At the PBEsol level, an isolated Cu adatom at an Al-alloyed B-type step edge on Cu(111) (Al in alternate edge sites) (remark: the same calculation in r2SCAN+rVV10 missed its lab check on metal adatoms; the added element's arrangement is assumed) shows an atomic adsorption energy at the ascending step edge, relative to the free atom (negative if bound) of -3.793 eV.